DFT results

amorphous InGaZnO$_4$ with a low mass density of 5.53 g cm⁻³, O atom (bonded to 4 In at 2.16 to 2.41 Å), defect-free, quenched sample 2 / HSE06 on r2SCAN geometries (remark: such values missed their lab check; a learned potential made the glass) / quadrupole coupling C_Q of ¹⁷O: -1.86 MHz
reaction Ru(chd)(CO)* → Ru(CO)* + chd* on Ru(10-11), chd: 1,3-cyclohexadiene / optB88-vdW//rev-vdW-DF2 (remark: the same calculation in rev-vdW-DF2 missed its lab check; close to its periodic image, so may depend on the cell's size; the barrier may be too low, as DFT didn't follow the whole path; DFT didn't follow the whole path) / activation barrier from the adsorbed reactant: 1.26 eV
tetragonal (P42/nmc) ZrO$_2$ co-doped with 3.12 at.% Mg and 6.25 at.% Ta (cation basis), stress-free, one quasi-random Zr29Ta2MgO64 cell / r2SCAN+rVV10 / mean Born effective charge of Ta: 6.24 e / mean Born effective charge of Zr: 5.44 e / mean Born effective charge of Mg: 2.32 e / mean Born effective charge of O: -2.70 e
an isolated pair of neutral Na atoms, lowest electronic state found, spin-unrestricted / scalar-relativistic r2SCAN / expectation value of S² (0.8 Å apart): 0.00 / expectation value of S² (0.9 Å apart): 0.00 / expectation value of S² (1 Å apart): 0.00 / expectation value of S² (1.1 Å apart): 0.00 / expectation value of S² (1.2 Å apart): 0.00 / expectation value of S² (1.3 Å apart): 0.00
the gas-phase oxidative addition Ru(cymene) + H2 → RuH2(cymene), cymene: p-cymene / r2SCAN-D4//ωB97X-D3(BJ) (ωB97X-V for some structures) (remark: the same calculation in ωB97M-V missed its lab check on transition metals' reaction enthalpies) / reaction enthalpy at 298 K: -158.9 kJ/mol
amorphous SiO$_2$ with a surface OH density of 4.1 nm⁻², O atom (in C7H6O; bonded to C, and to Si of the surface; accepting an H bond from O) of reacted benzaldehyde (inserted into a surface Si-O bond), coverage 0.69 per nm² / r2SCAN ΔSCF on r2SCAN+rVV10 geometries (remark: not checked against measurements; one small patch, and a learned potential made the glass; the surface is metastable, as it has a lower form; other products may be lower) / core-level O 1s binding-energy shift (relative to O bonded to C in gaseous benzaldehyde): 1.01 eV / initial-state part of the O 1s shift (relative to O bonded to C in gaseous benzaldehyde): 1.55 eV / final-state (screening) part of the O 1s shift (relative to O bonded to C in gaseous benzaldehyde): -0.54 eV
initially bare GaN(10-10), after adsorbing 3.0 HCl per nm², removal of one surface atom as NH3(g), 0.99 nm² cell / r2SCAN+rVV10 (remark: not checked against measurements; an upper bound) / removal energy (at the easiest site found, with any ligands taken from the surface): 6.03 eV
amorphous mixed oxide of indium, gallium and zinc in the atomic proportions 1:2:1, O atom (bonded to 1 In, 1 Ga and 1 Zn; 3.60 Å from the defect) at an O vacancy holding two H (charge 0; as two H on metals; the missing O was bonded to 1 In, 2 Ga and 1 Zn; nearest metals Zn at 1.9 Å, Ga at 2.0 Å, In at 2.2 Å, Ga at 3.0 Å and Ga at 3.2 Å) / r²SCAN (remark: not checked against measurements; a learned potential made the glass; includes a lasting rearrangement of the glass; with the core hole its sign may differ) / initial-state O 1s binding-energy shift (relative to its element's mean in the defect-free film): -0.25 eV / initial-state O 1s binding-energy shift (relative to the same atom without the defect): -0.07 eV